Simulation summary

1. (Y, Ta) co-doped monoclinic HfO2 (P21/c) with 6.25% Y and 6.25% Ta on the cation sites, coherent with the (001) plane of the polar phase at 0% biaxial strain, in its own most stable orientation, one SQS supercell (Hf28Y2Ta2O64): r2SCAN+rVV10 average AIM (Bader) charge of O -1.35 e